elementary step cyclo[C(C(CH)(CH2))CCHC(CH2)CHCH]* + O* -> cyclo[C(C(C)(CH2))CCHC(CH2)CHCH]* + OH* on the Ru(10-15) surface by harmonic transition-state theory on r2SCAN+rVV10//rev-vdW-DF2 (remark: the same calculation in rev-vdW-DF2 missed its lab check on barriers) → log₁₀(k1/s⁻¹), forward step, per site with θ = 1 for each adsorbed reactant, T = 200 °C -3.2, log₁₀(k1/s⁻¹), forward step, per site with θ = 1 for each adsorbed reactant, T = 300 °C -0.4, log₁₀(k1/s⁻¹), forward step, per site with θ = 1 for each adsorbed reactant, T = 400 °C 1.6, log10 of the reverse rate constant in s⁻¹ at 300 °C, per site at unit coverages 1.0
reaction MoCp2* → Mo(cyclo[CCHCHCHCH])(Cp)* + H* on Mo(110) by harmonic transition-state theory on RPBE//rev-vdW-DF2 → decadic logarithm of the forward rate coefficient in s⁻¹ at 200 °C 5.0, decadic logarithm of the forward rate coefficient in s⁻¹ at 300 °C 6.4, decadic logarithm of the forward rate coefficient in s⁻¹ at 400 °C 7.4, log10 of the reverse rate constant in s⁻¹ at 300 °C, per site at unit coverages -0.3
dissociation of adsorbed AlH3(N(CH3)3) into adsorbed AlH3 and adsorbed N(CH3)3 on Al/Rh-terminated RhAl(110) by harmonic transition-state theory on r2SCAN+rVV10//rev-vdW-DF2 (remark: the same calculation in rev-vdW-DF2 missed its lab check on barriers; it probably has a faster way to split) → decadic logarithm of the forward rate coefficient in s⁻¹ at 200 °C 4.2, decadic logarithm of the forward rate coefficient in s⁻¹ at 300 °C 5.9, decadic logarithm of the forward rate coefficient in s⁻¹ at 400 °C 7.1, log10 of the reverse rate constant in s⁻¹ at 300 °C, per site at unit coverages 8.0, reactive sticking coefficient at 300 °C (log10) 0.0
the reaction Ti(NH2)CpCl* → TiCpCl* + NH2* on N/Ti-terminated TiN(100) by harmonic transition-state theory on optB88-vdW//rev-vdW-DF2 (remark: the same calculation in rev-vdW-DF2 missed its lab check on barriers) → decadic logarithm of the forward rate coefficient in s⁻¹ at 200 °C -0.2, decadic logarithm of the forward rate coefficient in s⁻¹ at 300 °C 2.0, decadic logarithm of the forward rate coefficient in s⁻¹ at 400 °C 3.6, log10 of the reverse rate constant in s⁻¹ at 300 °C, per site at unit coverages 10.8
the reaction Rh(EtCp)(cod)* + H* → Rh(cod)* + EtCpH* on Rh(111), EtCpH: 1-ethylcyclopentadiene, cod: 1,5-cyclooctadiene by harmonic transition-state theory on optB88-vdW//rev-vdW-DF2 (remark: the same calculation in rev-vdW-DF2 missed its lab check on barriers; only an estimate, as no saddle converged; further bonds break past the saddle) → log₁₀(k1/s⁻¹), forward step, per site with θ = 1 for each adsorbed reactant, T = 200 °C 2.5, log₁₀(k1/s⁻¹), forward step, per site with θ = 1 for each adsorbed reactant, T = 300 °C 4.2, log₁₀(k1/s⁻¹), forward step, per site with θ = 1 for each adsorbed reactant, T = 400 °C 5.4, log10 of the reverse rate constant in s⁻¹ at 300 °C, per site at unit coverages -8.2
reaction Si2* → 2 Si* on Si-terminated CoSi2(111) by harmonic transition-state theory on optB88-vdW//rev-vdW-DF2 (remark: the same calculation in rev-vdW-DF2 missed its lab check on barriers) → decadic logarithm of the forward rate coefficient in s⁻¹ at 200 °C 10.3, decadic logarithm of the forward rate coefficient in s⁻¹ at 300 °C 10.7, decadic logarithm of the forward rate coefficient in s⁻¹ at 400 °C 11.0, log10 of the reverse rate constant in s⁻¹ at 300 °C, per site at unit coverages 7.2
surface reaction AlH2* + CuI* ⟶ AlH2I* + Cu* on the Al-terminated (001) slab of θ-phase CuAl2 by harmonic transition-state theory on optB88-vdW//rev-vdW-DF2 (remark: the same calculation in rev-vdW-DF2 missed its lab check on barriers; the surface itself rearranges) → log₁₀(k1/s⁻¹), forward step, per site with θ = 1 for each adsorbed reactant, T = 200 °C 7.1, log₁₀(k1/s⁻¹), forward step, per site with θ = 1 for each adsorbed reactant, T = 300 °C 8.0, log₁₀(k1/s⁻¹), forward step, per site with θ = 1 for each adsorbed reactant, T = 400 °C 8.6, log10 of the reverse rate constant in s⁻¹ at 300 °C, per site at unit coverages 10.5
decomposition of adsorbed AlH(CH3)Cl to adsorbed AlHCl and adsorbed CH3 on Al/Co-terminated CoAl(110) by harmonic transition-state theory on r2SCAN+rVV10//rev-vdW-DF2 (remark: the same calculation in rev-vdW-DF2 missed its lab check on barriers; no saddle, as the path falls straight to the products; the slab's lower magnetic state isn't used) → decadic logarithm of the forward rate coefficient in s⁻¹ at 200 °C 11.4, decadic logarithm of the forward rate coefficient in s⁻¹ at 300 °C 11.5, decadic logarithm of the forward rate coefficient in s⁻¹ at 400 °C 11.6, log10 of the reverse rate constant in s⁻¹ at 300 °C, per site at unit coverages 7.6, reactive sticking coefficient at 300 °C (log10) 0.0
elementary step *SiF + *H → *HF + *Si on the Ni-terminated (100) surface of δ-phase Ni2Si (b < a < c setting) by harmonic transition-state theory on rev-vdW-DF2 (remark: this method missed its lab check on barriers) → log₁₀(k1/s⁻¹), forward step, per site with θ = 1 for each adsorbed reactant, T = 200 °C -5.5, log₁₀(k1/s⁻¹), forward step, per site with θ = 1 for each adsorbed reactant, T = 300 °C -2.3, log₁₀(k1/s⁻¹), forward step, per site with θ = 1 for each adsorbed reactant, T = 400 °C 0.0
elementary step CH4* → CH3* + H* at the Al/Ir-terminated (110) surface of IrAl by harmonic transition-state theory on r2SCAN+rVV10//rev-vdW-DF2 (remark: the same calculation in rev-vdW-DF2 missed its lab check on barriers) → decadic logarithm of the forward rate coefficient in s⁻¹ at 200 °C 6.0, decadic logarithm of the forward rate coefficient in s⁻¹ at 300 °C 6.8, decadic logarithm of the forward rate coefficient in s⁻¹ at 400 °C 7.4, log10 of the reverse rate constant in s⁻¹ at 300 °C, per site at unit coverages 6.0, reactive sticking coefficient at 300 °C (log10) -4.7
SiI2OH(ads) → SiIOH(ads) + I(ads) on Si-terminated tetragonal WSi2(112) by harmonic transition-state theory on RPBE//rev-vdW-DF2 (remark: the saddle has no imaginary mode on a rigid slab) → decadic logarithm of the forward rate coefficient in s⁻¹ at 200 °C 12.1, decadic logarithm of the forward rate coefficient in s⁻¹ at 300 °C 12.2, decadic logarithm of the forward rate coefficient in s⁻¹ at 400 °C 12.2, log10 of the reverse rate constant in s⁻¹ at 300 °C, per site at unit coverages 8.1
elementary step CCHCHCHC* → CHCHCHC* + C* on the Ru/Si-terminated (110) surface of RuSi in the CsCl structure by harmonic transition-state theory on rev-vdW-DF2 (remark: this method missed its lab check on barriers) → decadic logarithm of the forward rate coefficient in s⁻¹ at 200 °C -4.5, decadic logarithm of the forward rate coefficient in s⁻¹ at 300 °C -1.4, decadic logarithm of the forward rate coefficient in s⁻¹ at 400 °C 0.7, log10 of the reverse rate constant in s⁻¹ at 300 °C, per site at unit coverages 5.0
the reaction AlH(CH3)Cl* → Al(CH3)Cl* + H* on Al-terminated γ-TiAl(110) by harmonic transition-state theory on r2SCAN+rVV10//rev-vdW-DF2 (remark: the same calculation in rev-vdW-DF2 missed its lab check on barriers; the slab's lower magnetic state isn't used) → decadic logarithm of the forward rate coefficient in s⁻¹ at 200 °C 13.0, decadic logarithm of the forward rate coefficient in s⁻¹ at 300 °C 13.1, decadic logarithm of the forward rate coefficient in s⁻¹ at 400 °C 13.1, log10 of the reverse rate constant in s⁻¹ at 300 °C, per site at unit coverages 8.1, reactive sticking coefficient at 300 °C (log10) 0.0
reaction Ti(CH3)Cl3* + Si* → Ti(CH3)Cl2* + SiCl* on Si-terminated C54-TiSi2(111) by harmonic transition-state theory on RPBE//rev-vdW-DF2 (remark: the surface itself rearranges; the barrier may be too low, as DFT didn't follow the whole path) → log₁₀(k1/s⁻¹), forward step, per site with θ = 1 for each adsorbed reactant, T = 200 °C 5.2, log₁₀(k1/s⁻¹), forward step, per site with θ = 1 for each adsorbed reactant, T = 300 °C 6.4, log₁₀(k1/s⁻¹), forward step, per site with θ = 1 for each adsorbed reactant, T = 400 °C 7.3
CH3OH* → CH3O* + H* on Ni(111) by harmonic transition-state theory on r2SCAN+rVV10//rev-vdW-DF2 (remark: the same calculation in rev-vdW-DF2 missed its lab check on barriers) → decadic logarithm of the forward rate coefficient in s⁻¹ at 200 °C 5.8, decadic logarithm of the forward rate coefficient in s⁻¹ at 300 °C 7.1, decadic logarithm of the forward rate coefficient in s⁻¹ at 400 °C 8.0, log10 of the reverse rate constant in s⁻¹ at 300 °C, per site at unit coverages 0.1, reactive sticking coefficient at 300 °C (log10) -2.7
splitting of Ir(CH2CHCH2)3* into co-products Ir(CH2CHCH2)2* and CH2CHCH2* on the (211) face of iridium by harmonic transition-state theory on rev-vdW-DF2 (remark: this method missed its lab check on barriers) → decadic logarithm of the forward rate coefficient in s⁻¹ at 200 °C 11.0, decadic logarithm of the forward rate coefficient in s⁻¹ at 300 °C 11.4, decadic logarithm of the forward rate coefficient in s⁻¹ at 400 °C 11.6, log10 of the reverse rate constant in s⁻¹ at 300 °C, per site at unit coverages -2.5, reactive sticking coefficient at 300 °C (log10) 0.0
decomposition of adsorbed C2H5 to adsorbed C2H4 and adsorbed H on the silicon-terminated (10-11) face of hexagonal MoSi2 by harmonic transition-state theory on r2SCAN+rVV10//rev-vdW-DF2 (remark: the same calculation in rev-vdW-DF2 missed its lab check on barriers; the surface itself rearranges) → decadic logarithm of the forward rate coefficient in s⁻¹ at 200 °C -0.7, decadic logarithm of the forward rate coefficient in s⁻¹ at 300 °C 1.5, decadic logarithm of the forward rate coefficient in s⁻¹ at 400 °C 3.1, log10 of the reverse rate constant in s⁻¹ at 300 °C, per site at unit coverages -0.5
SiH2CH2CHCH2* → SiHCH2CHCH2* + H* step on the Si-terminated IrSi(011) slab (axes b < a < c) by harmonic transition-state theory on RPBE//rev-vdW-DF2 → decadic logarithm of the forward rate coefficient in s⁻¹ at 200 °C 10.4, decadic logarithm of the forward rate coefficient in s⁻¹ at 300 °C 10.9, decadic logarithm of the forward rate coefficient in s⁻¹ at 400 °C 11.3, log10 of the reverse rate constant in s⁻¹ at 300 °C, per site at unit coverages 9.4
the reaction SiOC(CH3)(CHC(CH3)(O))* → acac* + Si* on Ni/Si-terminated NiSi(111), acac: acetylacetonate by harmonic transition-state theory on optB88-vdW//rev-vdW-DF2 (remark: the same calculation in rev-vdW-DF2 missed its lab check on barriers; the surface itself rearranges; the barrier may be too low, as DFT didn't follow the whole path) → decadic logarithm of the forward rate coefficient in s⁻¹ at 200 °C 6.6, decadic logarithm of the forward rate coefficient in s⁻¹ at 300 °C 7.7, decadic logarithm of the forward rate coefficient in s⁻¹ at 400 °C 8.4, log10 of the reverse rate constant in s⁻¹ at 300 °C, per site at unit coverages 3.6
the reaction Nb(CH3)Cl2* → Nb(CH3)Cl* + Cl* on Si-terminated NbSi2(10-12) by harmonic transition-state theory on rev-vdW-DF2 (remark: this method missed its lab check on barriers; the surface itself rearranges) → decadic logarithm of the forward rate coefficient in s⁻¹ at 200 °C 7.5, decadic logarithm of the forward rate coefficient in s⁻¹ at 300 °C 8.5, decadic logarithm of the forward rate coefficient in s⁻¹ at 400 °C 9.2
reaction (Cp)* → CHCHCHCHCH* on Co/Si-terminated CoSi(100) by harmonic transition-state theory on optB88-vdW//rev-vdW-DF2 (remark: the same calculation in rev-vdW-DF2 missed its lab check on barriers; the barrier may be too low, as DFT didn't follow the whole path) → decadic logarithm of the forward rate coefficient in s⁻¹ at 200 °C 2.0, decadic logarithm of the forward rate coefficient in s⁻¹ at 300 °C 3.9, decadic logarithm of the forward rate coefficient in s⁻¹ at 400 °C 5.3, log10(k_rev/s⁻¹) at 300 °C 6.1
the reaction CHOH* → CH* + OH* on W(110) by harmonic transition-state theory on r2SCAN+rVV10//rev-vdW-DF2 (remark: the same calculation in rev-vdW-DF2 missed its lab check on barriers) → decadic logarithm of the forward rate coefficient in s⁻¹ at 200 °C 12.8, decadic logarithm of the forward rate coefficient in s⁻¹ at 300 °C 12.8, decadic logarithm of the forward rate coefficient in s⁻¹ at 400 °C 12.9, log10 of the reverse rate constant in s⁻¹ at 300 °C, per site at unit coverages -9.2
reaction Mo(N(CH3)2)2(NH)* → Mo(HN(CH3)2)(N(CH3)2)N* on Mo/N-terminated β-Mo2N(001) by harmonic transition-state theory on r2SCAN+rVV10//rev-vdW-DF2 (remark: the same calculation in rev-vdW-DF2 missed its lab check on barriers) → decadic logarithm of the forward rate coefficient in s⁻¹ at 200 °C -2.3, decadic logarithm of the forward rate coefficient in s⁻¹ at 300 °C 0.7, decadic logarithm of the forward rate coefficient in s⁻¹ at 400 °C 2.8, log10(k_rev/s⁻¹) at 300 °C 4.5